Calculated properties

Na4SnO3 (Cc), holes by r²SCAN with spin–orbit coupling => Seebeck coefficient S at T = 900 K and doping concentration 1e+18 cm⁻³ 745 μV/K, Seebeck coefficient S at T = 900 K and doping concentration 1e+19 cm⁻³ 547 μV/K, Seebeck coefficient S at T = 900 K and doping concentration 1e+20 cm⁻³ 349 μV/K, Seebeck coefficient S at T = 900 K and doping concentration 1e+21 cm⁻³ 152 μV/K
triclinic C4H12O14P2Zn (P-1) by r²SCAN+rVV10 => average phonon frequency of the Zn atoms 169 cm-1, average phonon frequency of the H atoms 1673 cm-1, average phonon frequency of the C atoms 913 cm-1, average phonon frequency of the P atoms 639 cm-1, average phonon frequency of the O atoms 503 cm-1
orthorhombic TlAlCl4 (Pnma), holes by HSE06 with spin–orbit coupling => Seebeck coefficient S at T = 300 K and doping concentration 1e+18 cm⁻³ 640 μV/K, Seebeck coefficient S at T = 300 K and doping concentration 1e+19 cm⁻³ 442 μV/K, Seebeck coefficient S at T = 300 K and doping concentration 1e+20 cm⁻³ 248 μV/K, Seebeck coefficient S at T = 300 K and doping concentration 1e+21 cm⁻³ 84 μV/K
monoclinic Zn2(BO3)(OH) (P2_1), electrons by r²SCAN with spin–orbit coupling => Seebeck coefficient S at T = 900 K and doping concentration 1e+18 cm⁻³ -540 μV/K, Seebeck coefficient S at T = 900 K and doping concentration 1e+19 cm⁻³ -343 μV/K, Seebeck coefficient S at T = 900 K and doping concentration 1e+20 cm⁻³ -160 μV/K
AgZnAl2 (R-3m) by r2SCAN meta-GGA => phonon energy at 50% accumulation of the 77 K electrical resistivity 11 meV
orthorhombic BaYCuTeSe2 (Cmcm) by HSE06 with spin–orbit coupling => number density of carriers of each sign without doping at 600 K 9.8e+13 cm⁻³, number density of carriers of each sign without doping at 900 K 1.4e+16 cm⁻³
ZnIn2TeS3 (P1) by r²SCAN+rVV10 and r²SCAN => frequency of the most intense Raman mode 163 cm-1, percentage share of the strongest Raman line in the spectrum's area 22, Raman efficiency dS/dΩ of the most intense line 1900 ×10⁻⁹ per cm per sr, total Raman efficiency S_tot 8600 ×10⁻⁹ per cm per sr, average electronic permittivity εel 6.42
cubic La3Au3Bi4 (I-43d), holes by HSE06 with spin–orbit coupling => Seebeck coefficient S at T = 600 K and doping concentration 1e+18 cm⁻³ -166 μV/K, Seebeck coefficient S at T = 600 K and doping concentration 1e+19 cm⁻³ 416 μV/K, Seebeck coefficient S at T = 600 K and doping concentration 1e+20 cm⁻³ 291 μV/K, Seebeck coefficient S at T = 600 K and doping concentration 1e+21 cm⁻³ 104 μV/K
tetragonal BaZn2Sn2 (P4/nmm) by r2SCAN meta-GGA => average phonon frequency of the Ba atoms 82 cm-1, average phonon frequency of the Zn atoms 115 cm-1, average phonon frequency of the Sn atoms 103 cm-1
monoclinic Ba3SrRu2O9 (C2/c), at 300 K by r2SCAN meta-GGA => median heat-carrier MFP 1.4 nm, median group velocity of heat-carrying phonons 1.6 km s⁻¹, median lifetime of heat-carrying phonons 1.2 ps
orthorhombic Zr(SO4)2 (Pnma) by r2SCAN meta-GGA => averaged Zr self-IFC 344 N/m, averaged S self-IFC 1242 N/m, averaged O self-IFC 381 N/m
orthorhombic K2NaAlP2 (Ibam) by r²SCAN+rVV10 => upper limit of the phonon spectrum 403 cm-1, zone-center wavenumber νLO of the highest longitudinal mode 402 cm-1, average phonon frequency 192 cm-1, θD (from mean phonon frequency) 369 K, widest gap in the phonon density of states 11 cm-1, zero-point energy 35.8 meV per atom
monoclinic Ba2Sr3CaMg2Si4O16 (Pm), electrons by HSE06 with spin–orbit coupling => Seebeck coefficient S at T = 600 K and doping concentration 1e+18 cm⁻³ -472 μV/K, Seebeck coefficient S at T = 600 K and doping concentration 1e+19 cm⁻³ -278 μV/K, Seebeck coefficient S at T = 600 K and doping concentration 1e+20 cm⁻³ -114 μV/K
orthorhombic TcBr3 (Pmmn) by r²SCAN+rVV10 (remark: without LO-TO splitting) => highest optical phonon frequency at Γ 274 cm-1
monoclinic ScGaO3 (C2/c) by r2SCAN meta-GGA => rms atomic displacement of scandium per Cartesian direction at 298 K 0.068 Å, rms atomic displacement of gallium per Cartesian direction at 298 K 0.066 Å, rms atomic displacement of oxygen per Cartesian direction at 298 K 0.076 Å
UCl3·6H2O (P2/c) by r²SCAN+rVV10 => phonon contribution to the Helmholtz free energy (T = 50 K) 189 meV per atom, phonon contribution to the Helmholtz free energy (T = 100 K) 187 meV per atom, phonon contribution to the Helmholtz free energy (T = 200 K) 177 meV per atom, phonon contribution to the Helmholtz free energy (T = 298 K) 162 meV per atom, phonon contribution to the Helmholtz free energy (T = 600 K) 88 meV per atom, phonon contribution to the Helmholtz free energy (T = 1000 K) -53 meV per atom
orthorhombic MnSbO4 (Cmmm) by r²SCAN+U => upper limit of the phonon spectrum 781 cm-1, zone-center wavenumber νLO of the highest longitudinal mode 775 cm-1, average phonon frequency 400 cm-1, θD (from mean phonon frequency) 767 K, widest gap in the phonon density of states 0 cm-1, zero-point energy 74.4 meV per atom
6H-ZnSe (P63mc), at 300 K by r2SCAN meta-GGA => intragrain lattice thermal conductivity along a for a grain size of 100 nm 7.3 W m-1 K-1, intragranular κ_lat along the b axis (grain size 100 nm) 7.3 W m-1 K-1, single-grain lattice thermal conductivity κl (c axis, 100 nm grain) 5.2 W m-1 K-1
orthorhombic SrCuCrS3 (Cmcm), at 300 K by r2SCAN meta-GGA => κL along a 5.8 W m-1 K-1, phonon thermal conductivity along b 2.8 W m-1 K-1, c-axis lattice thermal conductivity 2.7 W m-1 K-1
triclinic CrV3Se6 (P-1), at 600 K by r2SCAN meta-GGA => κL along a 1.1 W m-1 K-1, phonon thermal conductivity along b 1.1 W m-1 K-1, c-axis lattice thermal conductivity 1.0 W m-1 K-1
orthorhombic RbLi(BH4)2 (Cmc2_1), electrons by r²SCAN with spin–orbit coupling => Seebeck coefficient S at T = 600 K and doping concentration 1e+18 cm⁻³ -533 μV/K, Seebeck coefficient S at T = 600 K and doping concentration 1e+19 cm⁻³ -336 μV/K, Seebeck coefficient S at T = 600 K and doping concentration 1e+20 cm⁻³ -153 μV/K
rhombohedral ordered Mg0.2Cd0.8Te (R3m) by r²SCAN with spin–orbit coupling => intrinsic σ/τ along the a axis at 600 K 3.4e-05 ×10¹⁸ per Ω m s, intrinsic σ/τ along the a axis at 900 K 0.0029 ×10¹⁸ per Ω m s
CdAl4As4S (R3m), at 300 K by r2SCAN meta-GGA => percentage ratio of third-order to harmonic forces under classical thermal sampling 17, 100 × τ_4ph⁻¹/τ_total⁻¹ for heat-carrying modes 14, percentage of κ_lat carried by phonon coherences 0.00
monoclinic SbBO3 (P2_1/c), at 600 K by r²SCAN+rVV10 => 50% quantile of the κL-weighted phonon frequency distribution 48 cm-1, 90% quantile of the κL-weighted phonon frequency distribution 400 cm-1